Computed values

Ca3Au4Ga4 (Immm); r²SCAN; mean Bader charge (Ca): 1.44 e; mean Bader charge (Au): -1.07 e; mean Bader charge (Ga): -0.01 e
Sr8As5Te (I-4); r2SCAN+rVV10; mean Bader charge (Sr): 1.39 e; mean Bader charge (As): -1.92 e; mean Bader charge (Te): -1.49 e
Y2In2SeS3 (P3m1); r2SCAN+rVV10; mean Bader charge (Y): 1.98 e; mean Bader charge (In): 0.68 e; mean Bader charge (Se): -1.28 e; mean Bader charge (S): -1.35 e
Ba2SrGa2 (Immm); r²SCAN; mean Bader charge (Ba): 0.99 e; mean Bader charge (Sr): 1.13 e; mean Bader charge (Ga): -1.56 e
Ta3As (C2/c); r²SCAN; mean Bader charge (Ta): 0.53 e; mean Bader charge (As): -1.58 e
Mn7Pd9 (I4/mmm); r²SCAN; mean Bader charge (Mn): 0.82 e; mean Bader charge (Pd): -0.64 e
ZrCrCo (Amm2); r²SCAN; mean Bader charge (Zr): 1.25 e; mean Bader charge (Cr): -0.30 e; mean Bader charge (Co): -0.95 e
SrYNiTe3 (C2/m); r2SCAN+rVV10; mean Bader charge (Sr): 1.48 e; mean Bader charge (Y): 1.82 e; mean Bader charge (Ni): 0.11 e; mean Bader charge (Te): -1.14 e
Yb2Cd(BO3)2 (C2/m); r²SCAN; mean Bader charge (Yb): 1.69 e; mean Bader charge (Cd): 1.30 e; mean Bader charge (B): 2.39 e; mean Bader charge (O): -1.57 e
BaGa4O7 (Pmn2_1); r²SCAN; mean Bader charge (Ba): 1.70 e; mean Bader charge (Ga): 1.91 e; mean Bader charge (O): -1.34 e
Hf5Co4Zn (P4/mmm); r²SCAN; mean Bader charge (Hf): 1.32 e; mean Bader charge (Co): -1.37 e; mean Bader charge (Zn): -1.09 e
C20H12Cl4N2 (P2_1/c); r2SCAN+rVV10; mean Bader charge (C): 0.13 e; mean Bader charge (H): 0.07 e; mean Bader charge (N): -1.28 e; mean Bader charge (Cl): -0.23 e
C14H18Br2N2O2 (P21/c); r2SCAN+rVV10; mean Bader charge (C): 0.27 e; mean Bader charge (H): 0.10 e; mean Bader charge (O): -1.24 e; mean Bader charge (N): -1.34 e; mean Bader charge (Br): -0.20 e
Ni15AlSi4 (P4/mmm); r²SCAN; mean Bader charge (Ni): -0.26 e; mean Bader charge (Al): 2.06 e; mean Bader charge (Si): 0.46 e
Sc3ZrSb4 (Cmmm); r2SCAN+rVV10; mean Bader charge (Sc): 1.56 e; mean Bader charge (Zr): 1.57 e; mean Bader charge (Sb): -1.56 e
Ni6GeAs (P4/mmm); r²SCAN; mean Bader charge (Ni): -0.01 e; mean Bader charge (Ge): 0.21 e; mean Bader charge (As): -0.16 e
YZn2 (Fd-3m); r²SCAN; mean Bader charge (Y): 1.45 e; mean Bader charge (Zn): -0.73 e
Fr2KYF6 (Fm-3m); r²SCAN; mean Bader charge (Fr): 0.93 e; mean Bader charge (K): 0.89 e; mean Bader charge (Y): 2.35 e; mean Bader charge (F): -0.85 e
RhSbTe4 (P2/m); r2SCAN+rVV10; mean Bader charge (Rh): -0.16 e; mean Bader charge (Sb): 0.51 e; mean Bader charge (Te): -0.09 e
Cs3YSb2Te6 (C2/m); r2SCAN+rVV10; mean Bader charge (Cs): 0.74 e; mean Bader charge (Y): 1.87 e; mean Bader charge (Sb): 0.75 e; mean Bader charge (Te): -0.93 e
Zr3Co2Zn (P4/mmm); r²SCAN; mean Bader charge (Zr): 1.26 e; mean Bader charge (Co): -1.35 e; mean Bader charge (Zn): -1.10 e
Pt2Cu2Ge (R-3m); r²SCAN; mean Bader charge (Pt): -0.58 e; mean Bader charge (Cu): 0.24 e; mean Bader charge (Ge): 0.69 e
NiV9O15 (P-1); r2SCAN+U; mean Bader charge (Ni): 1.31 e; mean Bader charge (V): 1.97 e; mean Bader charge (O): -1.27 e
CdFe2I2Br6 (P-3); r2SCAN+U+rVV10; mean Bader charge (Cd): 1.11 e; mean Bader charge (Fe): 1.32 e; mean Bader charge (I): -0.29 e; mean Bader charge (Br): -0.53 e